wurtzite AlN, -0.75% (0001) biaxial strain by GW (G0W0@PBEsol) => calculated min. direct gap 5.928 eV [observed: unstrained AlN (wurtzite, P63mc): band gap 6.2 eV (300 K, direct)]
TiSnS4 in #156 by r2SCAN+D3(BJ) => calculated min. direct gap 0.833 eV
W2S3Se in #8, -0.5% [010] uniaxial strain by vdW-DF-C09 => calculated min. direct gap 1.554 eV
SnS, 2D form, at the lattice parameters of SnSe by GGA-PBE (remark: doubtful: a control may not isolate what it is meant to, or may not be quite as described) => calculated min. direct gap 1.640 eV
SnC in #186, +3% [1-100] uniaxial strain by HSE03 => calculated min. direct gap 1.379 eV
MoS2, sheet, +1% biaxial strain in its plane by HSE => calculated min. direct gap 2.176 eV
Li2PbMgP2O8 in #147, -1.6% [11-20] uniaxial strain by HSE06@PBE => calculated min. direct gap 6.451 eV
InGaAl2N4 in #6, +1.5% [100] uniaxial strain by GW (G0W0@PBEsol) => calculated min. direct gap 2.728 eV